Calculations on PaRb2F7 [C2/c] with r²SCAN yield an electron DOS effective mass of 33 m_e, a conduction-band effective DOS at 300 K of 4.7e+21 cm⁻³, an E_CB2 − E_CB1 of 0.00 eV, a hole effective mass of 22 m_e, an effective hole mass for density of states calculations of 22 m_e and an effective density of states in the valence band at 300 K of 2.6e+21 cm⁻³.